Q: What does PBEsol give for CrGeO4 (I41md)?
A: The elastic modulus C13 is 170.4 GPa, the elastic modulus C33 is 506.0 GPa, the elastic modulus C44 is 142.3 GPa, the maximum spin magnetic moment on a single atom is 1.771 μ_B, the Poisson's ratio (Hill) is 0.278 and the v_L (polycrystal) is 8.685 km s⁻¹.

Task: estimate the PBEsol result for Ru3Rh3Co2 (R-3m).
Answer: elastic modulus C13 138.6 GPa, elastic modulus C33 553.1 GPa, elastic modulus C44 142.0 GPa, maximum spin magnetic moment on a single atom 1.531 μ_B, Poisson's ratio (Hill) 0.258 and v_L (polycrystal) 6.532 km s⁻¹

Task: estimate the PBEsol result for Ru2AlSi (P4/mmm).
Answer: elastic modulus C13 150.4 GPa, elastic modulus C33 419.7 GPa, elastic modulus C44 117.2 GPa, Poisson's ratio (Hill) 0.279, v_L (polycrystal) 7.058 km s⁻¹ and polycrystalline transverse sound velocity 3.909 km s⁻¹

Task: estimate the PBEsol result for MnFe2Ni3 (P4/mmm).
Answer: elastic modulus C13 163.8 GPa, elastic modulus C33 356.6 GPa, elastic modulus C44 155.0 GPa, maximum spin magnetic moment on a single atom 2.515 μ_B and Poisson's ratio (Hill) 0.276

Q: What does PBEsol give for Y2TeS (R3m)?
A: The elastic modulus C13 is 62.75 GPa, the elastic modulus C33 is 146.8 GPa, the elastic modulus C44 is 69.50 GPa, the Poisson's ratio (Hill) is 0.250, the v_L (polycrystal) is 5.068 km s⁻¹ and the polycrystalline transverse sound velocity is 2.926 km s⁻¹.

Task: estimate the PBEsol result for Zn3Al2Se6 (R3).
Answer: elastic modulus C13 23.41 GPa, elastic modulus C33 102.4 GPa, elastic modulus C44 21.71 GPa and Poisson's ratio (Hill) 0.270

Q: What does PBEsol give for GdAgSi (P-62m)?
A: The elastic modulus C13 is 71.76 GPa, the elastic modulus C33 is 162.8 GPa, the elastic modulus C44 is 73.37 GPa, the maximum spin magnetic moment on a single atom is 6.995 μ_B, the Poisson's ratio (Hill) is 0.258 and the v_L (polycrystal) is 4.543 km s⁻¹.

Q: What does PBEsol give for Fe5Co3PtNi (P4mm)?
A: The elastic modulus C13 is 207.8 GPa, the elastic modulus C33 is 260.2 GPa, the elastic modulus C44 is 138.7 GPa, the maximum spin magnetic moment on a single atom is 2.848 μ_B, the Poisson's ratio (Hill) is 0.340 and the v_L (polycrystal) is 5.611 km s⁻¹.